1. TbLaMn8C2 [Amm2]: DFT (PBE) cell volume per atom 14 Å³/atom
2. InGaPAs [R3m], -1.5% biaxial strain in the (0001) plane: MS2 calculated minimum direct energy gap 0.420 eV